## KRb3Sr4Bi4 (space group I4mm, No. 107), biaxially strained by +1.2% in the (001) plane
hybrid DFT (HSE06) results
strain normal to the (001) plane: -1.101 %